First-principles data

## La2Ti13Se12 (space group P1), close pair
PBEsol results
remark: doubtful: the cells may differ in a second way, such as a distortion that only some of them made, so their differences needn't come from the stated change
density of states within about 0.4 eV of the Fermi level: 0.797 states/eV per atom